DFT results

the reaction SiH2CH3* → CH3* + SiH2* on Si-terminated Mo5Si3(110) by rev-vdW-DF2 (remark: not checked against measurements) -> ΔrE for separately adsorbed species 0.48 eV
bare W(110), reaction Mo(MeCp)(CO)2(NO) → Mo(MeCp)(CO)(NO)* + CO* (Mo(MeCp)(CO)2(NO) = dicarbonyl(methylcyclopentadienyl)(nitrosyl)molybdenum) at a full inhibitor layer of (dimethylamino)trimethylsilane (bound by SiMe3(NMe2) → SiC5H14N* + ½ H2; 2.0 per nm²), 1.48 nm² cell by optB88-vdW//r2SCAN+rVV10 (remark: not checked against measurements; other bonds change too; the inhibitors move aside, over an unknown barrier) -> reaction energy before product desorption, relative to the separated reactants -7.09 eV